DFT results

At the optB88-vdW//rev-vdW-DF2 level, HCN on the (111) surface of platinum (remark: the same calculation in rev-vdW-DF2 missed its lab check) shows an adsorption energy E_ads (negative = bound) of -1.07 eV and a ΔEf (vs. CH4(g), NH3(g), H2(g)) of 2.03 eV.
At the PBEsol level, the band of the O-H stretch of weakly hydrogen-bonded OH bonded to Si (the lower in wavenumber of 2 such; 2 modes per cell) at the reacting site before the step O-H* + SiMe3(OMe) → O-SiMe2(OMe)* + CH4 on α-cristobalite SiO2(101) with a single-silanol density of 4.9 nm⁻² (1.6 nm² cell) (remark: such values missed their lab check in r2SCAN+rVV10) shows a harmonic freq. (intensity-weighted avg.) of 3491 cm⁻¹.
At the ωB97M-V//ωB97X-D3(BJ) level, the gas-phase protolysis TaCp(CO)4 + HCl → TaCl(CO)4 + CpH (remark: this method missed its lab check on transition metals' reaction enthalpies) shows a H(products) − H(reactants) at 298 K of 95.2 kJ/mol, a Gibbs free energy of the products relative to the reactants at 100 °C and 1 bar of 85.3 kJ/mol, a Gibbs free energy of the products relative to the reactants at 200 °C and 1 bar of 82.5 kJ/mol, a Gibbs free energy of the products relative to the reactants at 300 °C and 1 bar of 79.8 kJ/mol and a Gibbs free energy of the products relative to the reactants at 400 °C and 1 bar of 77.2 kJ/mol.
According to r2SCAN ΔSCF on r2SCAN+rVV10 geometries, a surface Ge atom (bonded to 3 Si, and to Sn of the adsorbate; 0.5 Å below the adsorbate-free surface's top heavy atom) beside reacted Sn(NMe2)4 (split into C6H18N3Sn (on Ge and Si) and C2H6N (on Si)) on adsorbate-free (100) surface of Si0.5Ge0.5 with p(2×2)-ordered tilted dimers (coverage 0.82 per nm²) (remark: its lab check passed, but had no case like this; one random arrangement of the alloy; a 3p hole stands in for the 3d one; other products may be lower) has a Ge 3d5/2 core ionization energy (relative to the vacuum level of the surface with no adsorbate, calibrated using one experimental peak) of 34.32 eV, a Ge 3d5/2 chemical shift referenced to the substrate's own Ge 3d5/2 line of 0.40 eV, a ΔBE_initial(Ge 3d5/2) vs. substrate peak of 0.39 eV and a final-state component of the Ge 3d5/2 CLS (referenced to the substrate line) of 0.01 eV.
According to ωB97X-D3(BJ), the protolytic cleavage of a ligand from ZrCl4 by CH3CH(CH3)OH yielding Zr(CH3CH(CH3)O)Cl3 and HCl in the gas phase has an internuclear separation of the reacting Zr–Cl bond in the first reactant of 2.31 Å, a Mayer bond order of the first reactant's reacting zirconium–chlorine bond of 1.12, a Zr Hirshfeld charge (first reactant) of 0.63 e, a length of the hydrogen–oxygen bond that reacts in the second reactant of 0.96 Å and a H–O Mayer bond order in the second reactant (reacting bond) of 0.98.
According to r2SCAN + T-matrix, a Ge substitutional on Be in bromellite (beryllium monoxide) (neutral) (remark: not checked against measurements) has a f_res,min from the phonon scattering phase shifts, sharp or broad resonance of 2.9 THz.
At the r2SCAN+rVV10//rev-vdW-DF2 level, CH3OH(ads) → CH2OH(ads) + H(ads) on Ru(0001) with 1.3 nm⁻² of preadsorbed 1,5-cyclooctadiene (1.59 nm² cell, cod: 1,5-cyclooctadiene) (remark: the same calculation in rev-vdW-DF2 missed its lab check on clean surfaces' barriers) shows an activation energy (Ea) relative to the adsorbed reactant state of 0.79 eV and an Ea of the reverse step, with the products adsorbed apart as the reference of 1.15 eV.
According to r2SCAN on HSE06 geometries, a Cl substitutional on O paired with a F substitutional on O in monoclinic zirconium(IV) oxide [P21/c] (charge -1, spin 1/2, on the O site with 3 Zr at a mean 2.09 Å and the O site with 3 Zr at a mean 2.09 Å, about C1 symmetry, nucleus: Zr with 7 O at 2.06 to 2.29 Å, 3.26 Å from the atom with the most spin) (remark: hardly checked against measurements for such a metal; this charge is never the stable one; much of the isotropic part may be the PAW potential's error; the isotropic part is numerically unsure by about 3 MHz; the orbital term is left out, and may be large; the isotropic part lacks core polarization; in a test radical the isotropic part was over 25% off the all-electron value) has a ⁹¹Zr isotropic hyperfine coupling constant of 15.6 MHz.
At the DD-PBE0 on HSE06 geometries level, a La substitutional on Al paired with a La substitutional on Al in corundum (aluminum(III) oxide) (charge -1, spin 1/2, about C1 symmetry, nucleus: La with 10 O at 2.18 to 3.04 Å, part of the defect and with the most spin) (remark: hardly checked against measurements for such a metal; the orbital term is left out, and may be large; the isotropic part lacks core polarization) shows an A_iso(¹³⁹La) of 112 MHz and an anisotropic ¹³⁹La hyperfine coupling constant b (A∥ = a + 2b) of 8.07 MHz.
At the DD-r2SCAN level, P on Si's site in ZrSiO4 [I41/amd] (net spin 0 μB at charge +1 and 1 μB at charge 0) (remark: one charge is never the lowest (negative U); from an extrapolated curve; such values missed their lab check) shows a ΔE_rel at q = 0, initial geometry q = +1 of 0.87 eV and a Huang–Rhys factor in charge state 0, starting from the geometry of charge state +1 of 14.
At the harmonic transition-state theory on RPBE//rev-vdW-DF2 level, the surface dissociation step AlClF2* + * → AlClF* + F* on Al/Ru-terminated RuAl(110) shows a lg(k_fwd/s⁻¹) at 200 °C of 7.6, a lg(k_fwd/s⁻¹) at 300 °C of 8.6, a lg(k_fwd/s⁻¹) at 400 °C of 9.3, a base-10 logarithm of the per-site reverse rate constant in s⁻¹ at 300 °C and unit coverages of 12.7 and a common logarithm of the reaction probability per molecule striking the surface from the gas at 300 °C of 0.0.
At the r²SCAN level, an O atom (neighbours Ga at 1.87 Å (which has 4 O), Ga at 1.92 Å (4 O), Ga at 1.92 Å (4 O); 2.08 Å from the defect) at an O vacancy (charge +2; the missing O was bonded to 4 Ga; nearest metals Ga at 2.0 Å, Ga at 2.1 Å, Ga at 2.3 Å, Ga at 2.4 Å and Ga at 3.6 Å) in amorphous gallium zinc oxide with an atomic Ga:Zn ratio of 5:1 (remark: not checked against measurements; a learned potential made the glass; without the cell's charged background, about 0.2 eV higher per unit of positive charge; with the core hole its sign may differ) shows an initial-state chemical shift of the O 1s binding energy from its mean in the defect-free film of 0.87 eV and an initial-state contribution to the O 1s binding energy shift, referenced to the same atom with no defect present of 1.05 eV.
At the LC-ωPBE-D3(BJ)/SMD//B3LYP-D4 level, the Si-Cl cleavage reaction between the OH⁻ anion and halogen-etched silicon in aqueous media (cluster model: Si(SiH3)3-Cl) (2 further explicit waters, etchant at 1 mol/L, direct path with no adduct) (remark: this method missed its lab check; rough, as its top isn't a saddle) shows a Gibbs free energy barrier at 25 °C (largest rise from the reactants or any preceding minimum) of 36.9 kJ/mol and a log10 of the Eyring rate constant per bond (s⁻¹) at 25 °C and 1 M etchant of 6.3.
According to r2SCAN on HSE06 geometries, Mg on Ge's site in α-quartz GeO2 [P3121] (charge +1, spin 3/2, about C2 symmetry, nucleus: Ge with 4 O at 1.72 to 1.82 Å, 1.82 Å from the atom with the most spin, mean of 2 alike) (remark: a lower, rearranged state exists; the ground state is unsure) has an e²qQ/h of ⁷³Ge of -41.7 MHz and a spin density integrated over the atom's Voronoi cell of -0.014 electrons.
According to r2SCAN+rVV10, an S vacancy with added 2 F near the interface of amorphous Al2O3 on monolayer MoS2 (1.5 Å into the monolayer MoS2 from interface 1) (remark: one site in one model; a broken-symmetry spin state; includes a wider rearrangement of the stack; its depth differs with its charge; not checked against measurements) has a binding energy of 2 F relative to free atoms (positive = bound), in charge state -1 before and after of 8.44 eV and a binding energy (positive if bound) relative to 2 free F atoms (Fermi level at the CBM of monolayer MoS2) of 8.44 eV.
At the transition-state theory on PBEsol level, Ga_1 on Pd(111) (remark: the same calculation in r2SCAN+rVV10 missed its lab check on barriers) shows a single-path hopping rate in the most favourable direction at 25 °C of 3.5e+09 s⁻¹, a single-path hopping rate in the most favourable direction at 100 °C of 1.3e+10 s⁻¹ and a single-path hopping rate in the most favourable direction at 250 °C of 5.9e+10 s⁻¹.
According to r²SCAN, Mg on Si's site next to Sc on Si's site in 4H-SiC [P63mc] (in its lowest form at each charge) (remark: the spin is unsure; its two charges lie on unlike sites or axes; one charge would lose its carrier to a band; not checked against measurements) has an E(+1/0) - E_VBM of -0.10 eV, a pressure coefficient of the (+1/0) charge transition level with respect to the valence band edge of -1 meV/GPa and a pressure derivative of the (+1/0) level depth below the conduction-band minimum of 3 meV/GPa.
At the r²SCAN level, an O atom (bonded to 4 In at 2.12 to 2.23 Å) in a-InGaZnO (In:Ga:Zn = 10:1:1) (defect-free, quenched sample 5) (remark: such values missed their lab check; a learned potential made the glass; the sign means little, as η is near 1) shows a NQCC C_Q for ¹⁷O of -1.91 MHz and an EFG asymmetry parameter η of 0.95.
According to RPBE//r2SCAN+rVV10, the reaction TaCl5 → TaCl4* + Cl* (dissociative adsorption) on bare (-111) surface of monoclinic HfO2 (1.31 nm² cell) (remark: r2SCAN+rVV10 missed its lab check on barriers) has a barrier height ΔE‡ referenced to the adsorbed reactant state of 0.50 eV, a relative energy of the TS (separated reactants = 0) of -0.77 eV and a reverse activation energy of 0.31 eV.
At the LAK on r2SCAN geometries level, an O atom (bonded to 1 In and 2 Zn; 3.36 Å from the defect) at interstitial H (charge +1; as a hydroxyl; nearest metals Zn at 2.4 Å, In at 2.6 Å, Zn at 2.8 Å, Ga at 3.2 Å and Ga at 3.4 Å) in a-InGaZnO (In:Ga:Zn = 3:2:1) (remark: such values missed their lab check; a learned potential made the glass) shows a NQCC C_Q for ¹⁷O of 3.02 MHz.
According to PBEsol on r2SCAN geometries, a Co substitutional on Al in intermetallic ScAl [Pm-3m] (remark: not checked against measurements) has a heat of solution of cobalt (references: bulk Co and bulk Al) of 0.38 eV.
According to HSE06 on r2SCAN+rVV10 geometries, wurtzite AlN with Ca on 16.7% of the cation sites and Ti on 16.7% of the cation sites ((0001) film at +1% biaxial strain, one quasi-random Al32Ca8Ti8N48 cell, uniform polarization reversal through the layered hexagonal structure) (remark: not checked against measurements) has an energy barrier for polarization reversal of 274.5 meV per formula unit.
At the PBEsol on r2SCAN geometries level, La migration by the vacancy mechanism in TaN [P-62m] (on Ta's site, paired with a vacancy of Ta) (remark: the same calculation in r2SCAN missed its lab check; may not be converged with the cell's size; a structure wasn't relaxed in its final electronic state) shows a Q at fixed vacancy concentration of 4.89 eV.
According to RPBE on r2SCAN geometries, a Ta substitutional on Al in intermetallic Ni2Al3 [P-3m1] (the lowest of the inequivalent sites) (remark: not checked against measurements) has a heat of solution of tantalum (references: bulk Ta and bulk Al) of 1.48 eV.